Calculated properties

cleavage of fluorine from surface-bound SiF3N(CH3)2, with SiF2N(CH3)2 and F both staying adsorbed, on NiSi2(111) terminated by silicon by harmonic transition-state theory on optB88-vdW//rev-vdW-DF2 (remark: the same calculation in rev-vdW-DF2 missed its lab check on barriers; DFT didn't follow the whole path) → log10 of the forward rate constant in s⁻¹ (200 °C) 4.3, log10 of the forward rate constant in s⁻¹ (300 °C) 5.4, log10 of the forward rate constant in s⁻¹ (400 °C) 6.2, log10 of the backward rate constant in s⁻¹ (300 °C, per site at unit coverages) 3.4, log10 of the reaction probability per collision from the gas (300 °C) -6.6
diffusion of the interstitial O along the Σ3 (111)[1-10] symmetric tilt grain boundary in CsCl-type RuAl by DFT-r2SCAN (remark: not checked against measurements) → segregation energy from the same defect in bulk RuAl (negative if bound) -0.61 eV
rutile SnO2 in P42/mnm, gallium at the tin position, charge 0, spin 1/2, about C2v symmetry, nucleus: Sn with 6 O at 2.05 to 2.08 Å, 4.19 Å from the atom with the most spin, mean of 4 alike by r2SCAN on HSE06 geometries (remark: the isotropic part lacks core polarization) → isotropic ¹¹⁹Sn hyperfine coupling a 21.0 MHz, axial ¹¹⁹Sn hyperfine coupling b (A∥ = a + 2b) -0.44 MHz
H/GaN(0001), reaction InCH3(g) + H* → InH(CH3)* (insertion in a surface bond) at a surface Ga atom, θ_H = 0.75 ML, cell area 1.05 nm² by transition-state theory on r2SCAN+rVV10 (remark: not checked against measurements) → log10 of the rate of crossing the barrier in s⁻¹ (from the gas at 1 Torr, per free site, 1100 °C) 4.3, log10 of the rate constant of crossing the barrier in s⁻¹ (from the adsorbed state, 700 °C) 4.2, log10 of the rate constant of crossing the barrier in s⁻¹ (from the adsorbed state, 900 °C) 5.7, log10 of the rate constant of crossing the barrier in s⁻¹ (from the adsorbed state, 1100 °C) 6.8
fluorine incorporated in place of oxygen in a low-density amorphous InGaZnO4 network (mass density 5.53 g/cm³), O site with bonds of 1.86 Å to Ga, 1.94 Å to Zn, and 2.32 and 2.40 Å to In before substitution by DD-PBE0 (remark: a learned potential made the glass; not checked against measurements; one site in one model) → reaction energy of filling the O vacancy (negative if favourable) (from ½F2, charge 0 when empty and +1 when filled, Fermi level at the conduction band minimum) -3.97 eV, reaction energy of filling the O vacancy (negative if favourable) (from ½F2, charge +2 when empty and +1 when filled, Fermi level at the conduction band minimum) -5.02 eV
splitting of CH2NH2* into CH2* and NH2* on the silicon-terminated (021) face of ZrSi2 (c the shortest axis, b the longest) by optB88-vdW//rev-vdW-DF2 (remark: not checked against measurements) → reaction energy (each species adsorbed separately) -0.85 eV
H adatom on the Sc-terminated ScSi(010) surface, axes c < a < b, 1.7 H atoms/nm², most stable site by rev-vdW-DF2 → height of H above the clean surface's top atoms 1.37 Å, distance from H to the nearest Sc 2.07 Å, Bader charge of H -0.62 e
4H-SiC in P63mc, titanium in an interstitial position by DFT-r2SCAN → Bader charge of the Ti atom (defect charge +4) 1.62 e, Bader charge of the Ti atom (defect charge +3) 1.44 e, Bader charge of the Ti atom (defect charge +2) 1.21 e, Bader charge of the Ti atom (defect charge +1) 1.02 e, Bader charge of the Ti atom (defect charge 0) 0.89 e